amorphous indium zinc oxide with an atomic In:Zn ratio of 1:5, O atom (bonded to 2 In and 2 Zn; 3.03 Å from the defect) at an O vacancy holding one H (charge +1; as H on metal; the missing O was bonded to 3 In; nearest metals In at 2.1 Å, In at 2.2 Å, In at 2.9 Å, In at 3.5 Å and Zn at 3.6 Å) by r2SCAN (remark: not checked against measurements; a learned potential made the glass; without the cell's charged background, about 0.2 eV higher per unit of positive charge; with the core hole its sign may differ) => initial-state O 1s core-level binding energy shift relative to the O average in the defect-free film 0.41 eV, initial-state O 1s core-level binding energy shift relative to the same atom in the defect-free structure 0.03 eV
amorphous phase of In-Ga-Zn-O with 2:1:2 cation stoichiometry, O atom (bonded to 2 In, 1 Ga and 1 Zn; 3.45 Å from the defect) at an O vacancy (charge 0; the missing O was bonded to 2 In and 2 Zn; nearest metals In at 2.0 Å, In at 2.2 Å, Zn at 2.6 Å, Zn at 3.1 Å and In at 3.7 Å) by r2SCAN (remark: not checked against measurements; a learned potential made the glass; it may ionize in a larger cell; with the core hole its sign may differ) => initial-state O 1s core-level binding energy shift relative to the O average in the defect-free film 0.25 eV, initial-state O 1s core-level binding energy shift relative to the same atom in the defect-free structure -0.11 eV
amorphous In-Ga oxide (In:Ga = 1:1), O atom (bonded to 1 In and 2 Ga; 2.56 Å from the defect) at interstitial H (charge -1; as H on metal; nearest metals Ga at 1.6 Å, In at 1.8 Å, Ga at 3.3 Å, In at 3.3 Å and In at 3.5 Å) by r2SCAN (remark: not checked against measurements; a learned potential made the glass; usually not the lowest form at this charge; includes a lasting rearrangement of the glass; without the cell's charged background, about 0.2 eV higher per unit of positive charge; with the core hole its sign may differ) => initial-state O 1s core-level binding energy shift relative to the O average in the defect-free film -0.25 eV, initial-state O 1s core-level binding energy shift relative to the same atom in the defect-free structure -0.30 eV
amorphous phase of In-Ga-Zn-O with 2:1:3 cation stoichiometry, O atom (bonded to 1 In, 1 Ga and 2 Zn; to 1 In, 1 Ga and 1 Zn without the defect; 3.13 Å from the defect) at interstitial H (charge -1; as H on metal; nearest metals In at 1.8 Å, In at 2.5 Å, In at 2.9 Å, In at 3.2 Å and Zn at 3.3 Å) by r2SCAN (remark: not checked against measurements; a learned potential made the glass; usually not the lowest form at this charge; without the cell's charged background, about 0.2 eV higher per unit of positive charge; with the core hole its sign may differ) => initial-state O 1s core-level binding energy shift relative to the O average in the defect-free film -0.33 eV, initial-state O 1s core-level binding energy shift relative to the same atom in the defect-free structure 0.19 eV
amorphous phase of In-Ga-Zn-O with 2:3:1 cation stoichiometry, O atom (bonded to 1 In and 2 Ga; 2.48 Å from the defect) at an O vacancy (charge 0; the missing O was bonded to 2 In and 1 Ga; nearest metals In at 2.2 Å, In at 2.3 Å, Ga at 2.9 Å, In at 3.0 Å and Zn at 3.4 Å) by r2SCAN (remark: not checked against measurements; a learned potential made the glass; it may ionize in a larger cell; with the core hole its sign may differ) => initial-state O 1s core-level binding energy shift relative to the O average in the defect-free film 0.02 eV, initial-state O 1s core-level binding energy shift relative to the same atom in the defect-free structure -0.01 eV
amorphous indium gallium oxide with an atomic In:Ga ratio of 1:5, O atom (neighbours Ga at 1.82 Å (which has 4 O), Ga at 1.93 Å (6 O), Ga at 1.98 Å (4 O); 2.76 Å from the defect) at interstitial H (charge -1; as H on metal; nearest metals Ga at 1.7 Å, In at 2.0 Å, Ga at 3.1 Å, Ga at 3.2 Å and Ga at 3.2 Å) by r2SCAN (remark: not checked against measurements; a learned potential made the glass; usually not the lowest form at this charge; includes a lasting rearrangement of the glass; without the cell's charged background, about 0.2 eV higher per unit of positive charge; with the core hole its sign may differ) => initial-state O 1s core-level binding energy shift relative to the O average in the defect-free film -0.76 eV, initial-state O 1s core-level binding energy shift relative to the same atom in the defect-free structure -0.45 eV
amorphous InGaZnO4 of low density (4.75 g/cm³), O atom (bonded to 1 In and 2 Ga; 2.87 Å from the defect) at an O vacancy holding one H (charge +1; as H on metal; the missing O was bonded to 2 In and 1 Ga; nearest metals Ga at 1.9 Å, In at 2.1 Å, In at 2.5 Å, Ga at 3.3 Å and In at 3.7 Å) by r2SCAN (remark: not checked against measurements; a learned potential made the glass; without the cell's charged background, about 0.2 eV higher per unit of positive charge; with the core hole its sign may differ) => initial-state O 1s core-level binding energy shift relative to the O average in the defect-free film 0.47 eV, initial-state O 1s core-level binding energy shift relative to the same atom in the defect-free structure 0.28 eV
amorphous phase of In-Ga-Zn-O with 1:1:2 cation stoichiometry, O atom (bonded to 2 Ga and 1 Zn; to 2 Ga and 2 Zn without the defect; 3.68 Å from the defect) at an O vacancy holding one H (charge +1; as H on metal; the missing O was bonded to 1 In and 2 Zn; nearest metals Zn at 1.8 Å, In at 2.0 Å, Zn at 2.8 Å, Zn at 2.9 Å and Zn at 3.0 Å) by r2SCAN (remark: not checked against measurements; a learned potential made the glass; without the cell's charged background, about 0.2 eV higher per unit of positive charge; with the core hole its sign may differ) => initial-state O 1s core-level binding energy shift relative to the O average in the defect-free film 0.13 eV, initial-state O 1s core-level binding energy shift relative to the same atom in the defect-free structure -0.19 eV
amorphous Ga-Zn oxide (Ga:Zn = 1:1), O atom (bonded to 3 Ga; 2.38 Å from the defect) (the higher in shift of 2 such) at interstitial H (charge -1; as a hydroxyl; nearest metals Ga at 2.4 Å, Zn at 2.4 Å, Ga at 2.7 Å, Ga at 2.8 Å and Ga at 2.8 Å) by r2SCAN (remark: not checked against measurements; a learned potential made the glass; metals trap two of the electrons, and in HSE06 such forms are almost never as stable as charge +1; includes a lasting rearrangement of the glass; without the cell's charged background, about 0.2 eV higher per unit of positive charge; with the core hole its sign may differ) => initial-state O 1s core-level binding energy shift relative to the O average in the defect-free film 0.31 eV, initial-state O 1s core-level binding energy shift relative to the same atom in the defect-free structure 0.19 eV
amorphous phase of In-Ga-Zn-O with 1:2:1 cation stoichiometry, O atom (bonded to 2 In, 1 Ga and 1 Zn; 3.83 Å from the defect) at an O vacancy holding one H (charge -1; as H on metal; the missing O was bonded to 2 In and 1 Ga; nearest metals Ga at 1.6 Å, In at 1.9 Å, In at 2.3 Å, In at 3.2 Å and Zn at 3.3 Å) by r2SCAN (remark: not checked against measurements; a learned potential made the glass; metals trap two of the electrons, and in HSE06 such forms are almost never as stable as charge +1; without the cell's charged background, about 0.2 eV higher per unit of positive charge; with the core hole its sign may differ) => initial-state O 1s core-level binding energy shift relative to the O average in the defect-free film -0.01 eV, initial-state O 1s core-level binding energy shift relative to the same atom in the defect-free structure -0.05 eV
amorphous phase of In-Ga-Zn-O with 5:1:3 cation stoichiometry, O atom (bonded to 1 In, 1 Ga and 2 Zn; 2.61 Å from the defect) at an O vacancy holding two H (charge 0; as two H on metals; the missing O was bonded to 3 In and 1 Ga; nearest metals Ga at 1.9 Å, In at 2.3 Å, In at 2.3 Å, In at 2.4 Å and In at 3.5 Å) by r2SCAN (remark: not checked against measurements; a learned potential made the glass; with the core hole its sign may differ) => initial-state O 1s core-level binding energy shift relative to the O average in the defect-free film 0.07 eV, initial-state O 1s core-level binding energy shift relative to the same atom in the defect-free structure 0.16 eV
amorphous phase of In-Ga-Zn-O with 4:2:3 cation stoichiometry, O atom (of a hydroxyl; neighbours In at 2.20 Å (which has 5 O), In at 2.23 Å (6 O), Zn at 2.31 Å (3 O); H at 0.981 Å; 0.98 Å from the defect) at interstitial H (charge -1; as a hydroxyl; nearest metals Zn at 2.6 Å, In at 2.6 Å, In at 2.7 Å, Ga at 2.8 Å and Ga at 3.1 Å) by r2SCAN (remark: not checked against measurements; a learned potential made the glass; it may ionize in a larger cell; metals trap two of the electrons, and in HSE06 such forms are almost never as stable as charge +1; without the cell's charged background, about 0.2 eV higher per unit of positive charge; with the core hole its sign may differ) => initial-state O 1s core-level binding energy shift relative to the O average in the defect-free film 1.05 eV, initial-state O 1s core-level binding energy shift relative to the same atom in the defect-free structure 1.14 eV
amorphous phase of In-Ga-Zn-O with 5:1:6 cation stoichiometry, O atom (neighbours Zn at 1.97 Å (which has 5 O), Zn at 1.98 Å (3 O), In at 2.06 Å (5 O), Zn at 2.43 Å (4 O); 2.81 Å from the defect) at interstitial H (charge -1; as H on metal; nearest metals Zn at 1.6 Å, Zn at 1.7 Å, In at 2.7 Å, In at 3.4 Å and Ga at 3.6 Å) by r2SCAN (remark: not checked against measurements; a learned potential made the glass; usually not the lowest form at this charge; includes a lasting rearrangement of the glass; without the cell's charged background, about 0.2 eV higher per unit of positive charge; with the core hole its sign may differ) => initial-state O 1s core-level binding energy shift relative to the O average in the defect-free film -0.50 eV, initial-state O 1s core-level binding energy shift relative to the same atom in the defect-free structure -0.93 eV
amorphous In-Ga-Zn oxide (In:Ga:Zn = 3:1:2), O atom (bonded to 2 In and 1 Ga; 2.59 Å from the defect) at an O vacancy holding one H (charge +1; as H on metal; the missing O was bonded to 2 In, 1 Ga and 1 Zn; nearest metals In at 2.0 Å, In at 2.2 Å, Ga at 2.3 Å, Zn at 2.9 Å and Ga at 3.3 Å) by r2SCAN (remark: not checked against measurements; a learned potential made the glass; without the cell's charged background, about 0.2 eV higher per unit of positive charge; with the core hole its sign may differ) => initial-state O 1s core-level binding energy shift relative to the O average in the defect-free film 0.34 eV, initial-state O 1s core-level binding energy shift relative to the same atom in the defect-free structure 0.04 eV
amorphous phase of In-Ga-Zn-O with 1:1:4 cation stoichiometry, O atom (bonded to 1 In, 1 Ga and 1 Zn; 2.95 Å from the defect) at interstitial H (charge -1; as H on metal; nearest metals In at 1.8 Å, In at 2.0 Å, Zn at 3.0 Å, Zn at 3.0 Å and Zn at 3.2 Å) by r2SCAN (remark: not checked against measurements; a learned potential made the glass; usually not the lowest form at this charge; includes a lasting rearrangement of the glass; without the cell's charged background, about 0.2 eV higher per unit of positive charge; with the core hole its sign may differ) => initial-state O 1s core-level binding energy shift relative to the O average in the defect-free film -0.24 eV, initial-state O 1s core-level binding energy shift relative to the same atom in the defect-free structure 0.00 eV
amorphous In-Ga-Zn oxide (In:Ga:Zn = 4:1:1), O atom (bonded to 3 In and 1 Ga; 3.01 Å from the defect) at interstitial H (charge +1; as a hydroxyl; nearest metals In at 2.7 Å, In at 2.7 Å, In at 2.8 Å, In at 3.0 Å and In at 3.1 Å) by r2SCAN (remark: not checked against measurements; a learned potential made the glass; the structure isn't a minimum in HSE06; includes a lasting rearrangement of the glass; without the cell's charged background, about 0.2 eV higher per unit of positive charge; with the core hole its sign may differ) => initial-state O 1s core-level binding energy shift relative to the O average in the defect-free film 0.17 eV, initial-state O 1s core-level binding energy shift relative to the same atom in the defect-free structure -0.17 eV
amorphous phase of In-Ga-Zn-O with 2:1:1 cation stoichiometry, O atom (bonded to 4 In; 3.47 Å from the defect) at an O vacancy holding one H (charge +1; as H on metal; the missing O was bonded to 3 In and 1 Zn; nearest metals Zn at 1.9 Å, In at 2.2 Å, In at 2.4 Å, In at 2.6 Å and In at 3.5 Å) by r2SCAN (remark: not checked against measurements; a learned potential made the glass; without the cell's charged background, about 0.2 eV higher per unit of positive charge; with the core hole its sign may differ) => initial-state O 1s core-level binding energy shift relative to the O average in the defect-free film -0.13 eV, initial-state O 1s core-level binding energy shift relative to the same atom in the defect-free structure 0.06 eV
amorphous phase of In-Ga-Zn-O with 1:3:2 cation stoichiometry, O atom (bonded to 2 Ga and 1 Zn; 3.54 Å from the defect) at interstitial H (charge -1; as a hydroxyl; nearest metals Ga at 2.4 Å, Zn at 2.5 Å, Zn at 2.5 Å, Zn at 2.7 Å and Ga at 2.7 Å) by r2SCAN (remark: not checked against measurements; a learned potential made the glass; metals trap two of the electrons, and in HSE06 such forms are almost never as stable as charge +1; includes a lasting rearrangement of the glass; without the cell's charged background, about 0.2 eV higher per unit of positive charge; with the core hole its sign may differ) => initial-state O 1s core-level binding energy shift relative to the O average in the defect-free film 0.13 eV, initial-state O 1s core-level binding energy shift relative to the same atom in the defect-free structure 0.25 eV
amorphous phase of In-Ga-Zn-O with 3:2:1 cation stoichiometry, O atom (bonded to 2 In and 1 Ga; 2.00 Å from the defect) at interstitial H (charge +1; as a hydroxyl; nearest metals In at 2.6 Å, Ga at 2.6 Å, In at 2.8 Å, In at 3.1 Å and In at 3.1 Å) by r2SCAN (remark: not checked against measurements; a learned potential made the glass; includes a lasting rearrangement of the glass; without the cell's charged background, about 0.2 eV higher per unit of positive charge; with the core hole its sign may differ) => initial-state O 1s core-level binding energy shift relative to the O average in the defect-free film 0.06 eV, initial-state O 1s core-level binding energy shift relative to the same atom in the defect-free structure -0.14 eV
amorphous phase of In-Ga-Zn-O with 1:3:6 cation stoichiometry, O atom (bonded to 3 Zn; 3.92 Å from the defect) at interstitial H (charge +1; as a hydroxyl; nearest metals Ga at 2.4 Å, Zn at 2.6 Å, Zn at 2.7 Å, Zn at 2.8 Å and Ga at 3.2 Å) by r2SCAN (remark: not checked against measurements; a learned potential made the glass; without the cell's charged background, about 0.2 eV higher per unit of positive charge; with the core hole its sign may differ) => initial-state O 1s core-level binding energy shift relative to the O average in the defect-free film -0.23 eV, initial-state O 1s core-level binding energy shift relative to the same atom in the defect-free structure 0.26 eV
amorphous gallium zinc oxide with an atomic Ga:Zn ratio of 5:1, O atom (bonded to 4 Ga; to 3 Ga without the defect; 3.73 Å from the defect) at an O vacancy holding two H (charge +2; as one H on metal and a hydroxyl; the missing O was bonded to 3 Ga; nearest metals Ga at 1.8 Å, Ga at 1.9 Å, Ga at 2.2 Å, Ga at 3.4 Å and Ga at 3.7 Å) by r2SCAN (remark: not checked against measurements; a learned potential made the glass; without the cell's charged background, about 0.2 eV higher per unit of positive charge; with the core hole its sign may differ) => initial-state O 1s core-level binding energy shift relative to the O average in the defect-free film 0.20 eV, initial-state O 1s core-level binding energy shift relative to the same atom in the defect-free structure -0.02 eV
amorphous In-Ga-Zn oxide (In:Ga:Zn = 10:1:1), O atom (bonded to 3 In and 1 Ga; 3.48 Å from the defect) at an O vacancy (charge 0; the missing O was bonded to 3 In; nearest metals In at 1.9 Å, In at 2.0 Å, In at 2.3 Å, In at 3.5 Å and In at 3.8 Å) by r2SCAN (remark: not checked against measurements; a learned potential made the glass; it may ionize in a larger cell; with the core hole its sign may differ) => initial-state O 1s core-level binding energy shift relative to the O average in the defect-free film 0.25 eV, initial-state O 1s core-level binding energy shift relative to the same atom in the defect-free structure -0.18 eV
amorphous gallium zinc oxide with an atomic Ga:Zn ratio of 1:2, O atom (bonded to 3 Zn; 2.86 Å from the defect) at interstitial H (charge -1; as H on metal; nearest metals Zn at 1.7 Å, Zn at 1.7 Å, Zn at 2.8 Å, Ga at 2.8 Å and Zn at 3.1 Å) by r2SCAN (remark: not checked against measurements; a learned potential made the glass; usually not the lowest form at this charge; without the cell's charged background, about 0.2 eV higher per unit of positive charge; with the core hole its sign may differ) => initial-state O 1s core-level binding energy shift relative to the O average in the defect-free film -0.72 eV, initial-state O 1s core-level binding energy shift relative to the same atom in the defect-free structure -0.19 eV
amorphous phase of In-Ga-Zn-O with 3:1:1 cation stoichiometry, O atom (bonded to 3 In; to 4 In without the defect; 3.22 Å from the defect) at an O vacancy (charge 0; the missing O was bonded to 3 In and 1 Ga; nearest metals Ga at 1.6 Å, In at 1.8 Å, In at 2.4 Å, In at 2.7 Å and In at 3.4 Å) by r2SCAN (remark: not checked against measurements; a learned potential made the glass; with the core hole its sign may differ) => initial-state O 1s core-level binding energy shift relative to the O average in the defect-free film -0.17 eV, initial-state O 1s core-level binding energy shift relative to the same atom in the defect-free structure -0.14 eV
amorphous indium gallium oxide with an atomic In:Ga ratio of 3:1, O atom (bonded to 2 In and 1 Ga; 2.29 Å from the defect) at interstitial H (charge +1; as a hydroxyl; nearest metals In at 2.7 Å, In at 2.8 Å, In at 2.8 Å, Ga at 3.0 Å and In at 3.2 Å) by r2SCAN (remark: not checked against measurements; a learned potential made the glass; includes a lasting rearrangement of the glass; without the cell's charged background, about 0.2 eV higher per unit of positive charge; with the core hole its sign may differ) => initial-state O 1s core-level binding energy shift relative to the O average in the defect-free film -0.39 eV, initial-state O 1s core-level binding energy shift relative to the same atom in the defect-free structure 0.19 eV
amorphous In2O3, O atom (bonded to 4 In; to 3 In without the defect; 3.66 Å from the defect) at an O vacancy holding one H (charge -1; as H on metal; the missing O was bonded to 3 In; nearest metals In at 2.1 Å, In at 2.4 Å, In at 2.5 Å, In at 3.2 Å and In at 3.6 Å) by r2SCAN (remark: not checked against measurements; a learned potential made the glass; it may ionize in a larger cell; metals trap two of the electrons, and in HSE06 such forms are almost never as stable as charge +1; includes a lasting rearrangement of the glass; without the cell's charged background, about 0.2 eV higher per unit of positive charge; with the core hole its sign may differ) => initial-state O 1s core-level binding energy shift relative to the O average in the defect-free film 0.30 eV, initial-state O 1s core-level binding energy shift relative to the same atom in the defect-free structure 0.31 eV
amorphous indium zinc oxide with an atomic In:Zn ratio of 1:3, O atom (bonded to 4 Zn; 3.92 Å from the defect) at interstitial H (charge -1; as a hydroxyl; nearest metals Zn at 2.2 Å, Zn at 2.3 Å, Zn at 2.4 Å, Zn at 2.6 Å and In at 2.8 Å) by r2SCAN (remark: not checked against measurements; a learned potential made the glass; it may ionize in a larger cell; metals trap two of the electrons, and in HSE06 such forms are almost never as stable as charge +1; without the cell's charged background, about 0.2 eV higher per unit of positive charge; with the core hole its sign may differ) => initial-state O 1s core-level binding energy shift relative to the O average in the defect-free film -0.13 eV, initial-state O 1s core-level binding energy shift relative to the same atom in the defect-free structure -0.10 eV
amorphous gallium zinc oxide with an atomic Ga:Zn ratio of 1:5, O atom (bonded to 1 Ga and 3 Zn; 3.48 Å from the defect) at an O vacancy holding two H (charge +2; as one H on metal and a hydroxyl; the missing O was bonded to 2 Ga and 1 Zn; nearest metals Ga at 1.4 Å, Zn at 1.9 Å, Ga at 2.3 Å, Zn at 3.6 Å and Zn at 3.6 Å) by r2SCAN (remark: not checked against measurements; a learned potential made the glass; includes a lasting rearrangement of the glass; without the cell's charged background, about 0.2 eV higher per unit of positive charge; with the core hole its sign may differ) => initial-state O 1s core-level binding energy shift relative to the O average in the defect-free film 0.28 eV, initial-state O 1s core-level binding energy shift relative to the same atom in the defect-free structure 0.02 eV